Simulation summary

bare Mo(110) versus α-cristobalite SiO2(101) with 4.9 Si-H per nm², initial uptake of MoCl5 after the inhibitor aniline (100 Pa; a layer with a one-molecule gap in each cell wherever it stays), gas-phase precursor at a pressure of 10 Pa by transition-state theory on optB88-vdW//r2SCAN+rVV10 (no better than guessing on published processes) (remark: r2SCAN+rVV10 missed its lab check on sticking probabilities; first steps on ideal surfaces, not a film's selectivity; the limits are for a further step that takes 1 s or no time; this approach missed its lab check on selectivity; uptake on Mo(110) may be too high) → lower limit of log10 of the uptake rate on Mo(110) over that on H-terminated cristobalite (250 °C) 8.5, lower limit of log10 of the uptake rate on Mo(110) over that on H-terminated cristobalite (400 °C) 7.6, lower limit of log10 of the uptake rate on Mo(110) over that on H-terminated cristobalite (550 °C) 7, upper limit of log10 of the uptake rate on Mo(110) over that on H-terminated cristobalite (250 °C) 13.1, upper limit of log10 of the uptake rate on Mo(110) over that on H-terminated cristobalite (400 °C) 11.3, upper limit of log10 of the uptake rate on Mo(110) over that on H-terminated cristobalite (550 °C) 10.0